Task: estimate the r²SCAN+rVV10 result for melt-quenched amorphous C:H (71 at.% C and 29 at.% H, density 2.335 g/cm³) (remark: a learned potential made the glass).
Answer: elastic modulus (E) 289 GPa, mean coordination number 3.41, bond length (mean) 1.481 Å, formation energy per atom 0.303 eV atom⁻¹ and p 13 GPa

Q: What does r²SCAN+rVV10 give for melt-quenched amorphous SiCN:H (46 at.% Si, 11 at.% C, 28 at.% N and 15 at.% H, density 2.765 g/cm³) (remark: a learned potential made the glass)?
A: The elastic modulus (E) is 204 GPa, the bond length (mean) is 1.882 Å, the formation energy per atom is -0.434 eV atom⁻¹ and the p is 1.4 GPa.

Task: estimate the r²SCAN+rVV10 result for melt-quenched amorphous SiB0.081C0.371N0.161 (density 2.486 g/cm³) (remark: a learned potential made the glass).
Answer: elastic modulus (E) 170 GPa, bond length (mean) 2.044 Å, formation energy per atom 0.0751 eV atom⁻¹ and p -5.0 GPa

Q: What does r²SCAN+rVV10 give for melt-quenched amorphous SiO (atomic ratio Si:O = 94:6, density 2.232 g/cm³) (remark: a learned potential made the glass)?
A: The elastic modulus (E) is 110 GPa, the bond length (mean) is 2.329 Å, the formation energy per atom is 0.0222 eV atom⁻¹ and the p is -1.8 GPa.

Q: What does r²SCAN+rVV10 give for melt-quenched amorphous SiN0.136 (density 2.424 g/cm³) (remark: a learned potential made the glass)?
A: The elastic modulus (E) is 129 GPa, the bond length (mean) is 2.247 Å, the formation energy per atom is 0.0506 eV atom⁻¹ and the p is 0.11 GPa.

Task: estimate the r²SCAN+rVV10 result for melt-quenched amorphous SiB:H (53 at.% Si, 34 at.% B and 13 at.% H, density 2.191 g/cm³) (remark: a learned potential made the glass).
Answer: elastic modulus (E) 124 GPa, mean coordination number 4.72, bond length (mean) 2.092 Å, formation energy per atom 0.193 eV atom⁻¹ and p -0.018 GPa

Q: What does r²SCAN+rVV10 give for melt-quenched amorphous SiN:H (61 at.% Si, 17 at.% N and 22 at.% H, density 2.310 g/cm³) (remark: a learned potential made the glass)?
A: The elastic modulus (E) is 104 GPa, the mean coordination number is 3.77, the bond length (mean) is 2.125 Å, the formation energy per atom is -0.125 eV atom⁻¹ and the p is 2.3 GPa.

Q: What does r²SCAN+rVV10 give for melt-quenched amorphous SiCN:H (47 at.% Si, 16 at.% C, 26 at.% N and 11 at.% H, density 2.764 g/cm³) (remark: a learned potential made the glass)?
A: The elastic modulus (E) is 220 GPa, the bond length (mean) is 1.886 Å, the formation energy per atom is -0.397 eV atom⁻¹ and the p is -0.87 GPa.

Task: estimate the r²SCAN+rVV10 result for melt-quenched amorphous Si:H (78 at.% Si and 22 at.% H, density 2.319 g/cm³) (remark: a learned potential made the glass).
Answer: elastic modulus (E) 101 GPa, mean coordination number 4.02, bond length (mean) 2.325 Å, formation energy per atom 0.250 eV atom⁻¹ and p 5.0 GPa

Q: What does r²SCAN+rVV10 give for amorphous B52H33Si15 at 1.622 g/cm³ (remark: a learned potential made the glass)?
A: The elastic modulus (E) is 62.9 GPa, the mean coordination number is 5.54, the bond length (mean) is 1.876 Å, the formation energy per atom is 0.0816 eV atom⁻¹ and the p is -0.36 GPa.

Task: estimate the r²SCAN+rVV10 result for melt-quenched amorphous SiC:H (19 at.% Si, 50 at.% C and 31 at.% H, density 1.668 g/cm³) (remark: a learned potential made the glass).
Answer: elastic modulus (E) 67.2 GPa, bond length (mean) 1.749 Å, formation energy per atom 0.231 eV atom⁻¹ and p -0.91 GPa

Task: estimate the r²SCAN+rVV10 result for amorphous C68H13Si13O6 at 2.503 g/cm³ (remark: a learned potential made the glass).
Answer: elastic modulus (E) 239 GPa, mean coordination number 3.37, bond length (mean) 1.601 Å, formation energy per atom 0.146 eV atom⁻¹ and p 5.0 GPa

Q: What does r²SCAN+rVV10 give for melt-quenched amorphous SiC1.381 (density 2.475 g/cm³) (remark: a learned potential made the glass)?
A: The elastic modulus (E) is 231 GPa, the bond length (mean) is 1.873 Å, the formation energy per atom is 0.377 eV atom⁻¹ and the p is -8.3 GPa.

Task: estimate the r²SCAN+rVV10 result for melt-quenched amorphous SiN0.923 (density 2.558 g/cm³) (remark: a learned potential made the glass).
Answer: elastic modulus (E) 184 GPa, mean coordination number 3.49, bond length (mean) 1.870 Å, formation energy per atom -0.782 eV atom⁻¹ and p -4.9 GPa

Task: estimate the r²SCAN+rVV10 result for melt-quenched amorphous SiCN:H (24 at.% Si, 31 at.% C, 28 at.% N and 17 at.% H, density 2.138 g/cm³) (remark: a learned potential made the glass).
Answer: elastic modulus (E) 130 GPa, mean coordination number 3.26, bond length (mean) 1.687 Å, formation energy per atom -0.277 eV atom⁻¹ and p -3.6 GPa

Q: What does r²SCAN+rVV10 give for melt-quenched amorphous SiC0.159N0.429 (density 2.537 g/cm³) (remark: a learned potential made the glass)?
A: The elastic modulus (E) is 157 GPa, the bond length (mean) is 2.003 Å, the formation energy per atom is -0.270 eV atom⁻¹ and the p is -2.9 GPa.